Simulation summary

Calculations on the (110) face of Pr2HgSi2 [P4/mbm] with DFT-r2SCAN yield a surface energy of 0.96 J/m2.
With DFT-r2SCAN, we obtain for trigonal Cs3Sb2Br9 [P-3m1] a net magnetic moment of 0.00 μB/atom.
Calculations on SbAs3Te6 [Cm] with r2SCAN+rVV10 yield a shear modulus of 17 GPa and a Young's modulus of 42 GPa.
With r2SCAN+rVV10, we obtain for Fe6ZnInN2 [C2/m] a volume of 11.5 Å³/atom.
With DFT-r2SCAN, we obtain for PrNiGe [I41md] a root-mean-square Fermi velocity of 3.02 10⁵ m/s, a plasma frequency along a of 3.18 eV, a plasma frequency along b of 3.18 eV and a plasma frequency along c of 2.90 eV.
Calculations on Sc2Zr3Ge4 [P41212] with DFT-r2SCAN yield a volume of 19.7 Å³/atom.
Calculations on AgPS3 [C2/m] with r2SCAN+rVV10 yield a shear modulus of 11 GPa and a Young's modulus of 28 GPa.
With DFT-r2SCAN, we obtain for a dilute Tl impurity in ScHf4N4 [I4/m] a heat of solution of Tl of 4.05 eV, a heat of solution of Tl at saturation of 4.05 eV and a change of volume by one atom of Tl of 8.0 Å³.
With r2SCAN+U, we obtain for Ba8Cr7AsF40 [P1] a shear modulus of 21 GPa and a Young's modulus of 56 GPa.
Calculations on half-Heusler ScPtSb [F-43m] with r2SCAN+rVV10 yield a density of 9.47 g/cm³, an energy above competing phases of -251 meV/atom and a cohesive energy of 5.64 eV/atom.
Calculations on Ba2SrTi2O7 [I4/mmm] with DFT-r2SCAN yield a volume of 13.9 Å³/atom.
With the study of a defect (r2SCAN+rVV10, against HSE06's band edges), we obtain for the S interstitial in ordered In0.75Ga0.25Sb [P-43m] a defect's formation energy in mid-gap, under the growth that favours it of 1.76 eV and an interstitial's formation energy in mid-gap, from its element of 0.63 eV.